Calculated properties

compound & space group & case & functional & remark & result \\
\hline
MgZn3O4 & P3m1 & -1.2% biaxial strain in the (11-20) plane & PBEsol & - & strain energy 1.824 meV per atom; avg. in-plane stress (+ = tension) -2.037 GPa \\
In3AlN2Sb2 & Pmm2 & -2.4% uniaxial strain along [010], other dimensions held & PET-MAD-S 1.6 (machine-learned potential) & - & strain energy 4.462 meV per atom; uniaxial tensile stress (negative in compression) -2.757 GPa \\
TaRu$_3$ intermetallic & Pm$\bar{3}$m & +1.5% uniaxial strain along [110] & PBEsol & doubtful: the k-mesh, or the interpolation on it, may be too coarse & strain energy 3.533 meV per atom; uniaxial tensile stress (negative in compression) 5.440 GPa \\
TaSi2C3 & P3m1 & -0.5% biaxial strain in the (0001) plane & PET-OMat-S (machine-learned potential) & - & strain energy 0.790 meV per atom; avg. in-plane stress (+ = tension) -2.226 GPa \\
La2YAl3O9 & P-3m1 & +1.6% uniaxial strain along [11-20], other dimensions held & SevenNet-l3i5 (machine-learned potential) & - & strain energy 3.080 meV per atom; uniaxial tensile stress (negative in compression) 5.609 GPa \\
Pb$_2$NbRuO$_6$ (lead niobium ruthenium oxide) & P4/mmm & -2.25% biaxial strain in the (001) plane, other dimensions held & MACE-MPA-0 (machine-learned potential) & - & strain energy 17.32 meV per atom; avg. in-plane stress (+ = tension) -9.720 GPa \\
HgZnSeTe & P3m1 & +1.5% biaxial strain in the (11-20) plane & PET-OMat-S (machine-learned potential) & - & strain energy 3.132 meV per atom; avg. in-plane stress (+ = tension) 1.098 GPa \\
Li$_2$CdSiTe$_4$ & I$\bar{4}$ & +2.25% shear strain between [100] and [001] & PET-OMAD-S (machine-learned potential) & - & strain energy 0.793 meV per atom; shear stress σ$_s$ 0.347 GPa \\